compound; symmetry; system; method; result
1T-VTe2; P-3m1, trigonal; -; r²SCAN+D3(BJ); "density of states within about 0.4 eV of the Fermi energy 0.675 states/eV per atom; spin polarization near the Fermi level 71.59 %; largest local spin magnetic moment μ_spin 1.572 Bohr magnetons"
orthorhombic Ge8 Hf1 Ti2 Zr1; Pmm2, orthorhombic; superlattice period 1 + 1; LDA; density of states within about 0.4 eV of the Fermi energy 0.362 states/eV per atom